First-principles data

At the PBEsol on HSE06 geometries level, the Ta_Hf–La_Hf complex in monoclinic HfO2 (charge +1, spin 1/2, about C1 symmetry, nucleus: Hf with 7 O at 2.03 to 2.28 Å, 3.89 Å from the atom with the most spin) shows a net spin on the atom (in its Voronoi cell) of 0.005 electrons.

At the HSE level, Si-site vanadium neighboring C-site F in 4H-SiC (4H polytype, charge +1, spin 3/2, on the hexagonal site of C and the quasi-cubic site of Si, about C1 symmetry, nucleus: Si with 4 C at 1.85 to 1.89 Å, 3.16 Å from the atom with the most spin) (remark: this charge is never the stable one; a state with opposed spins is lower; the ground state is unsure) shows a net spin on the atom (in its Voronoi cell) of 0.012 electrons, a net s spin on the atom (in its PAW sphere) of 0.003 electrons, a net p spin on the atom (in its PAW sphere) of 0.005 electrons and a net d spin on the atom (in its PAW sphere) of 0.001 electrons.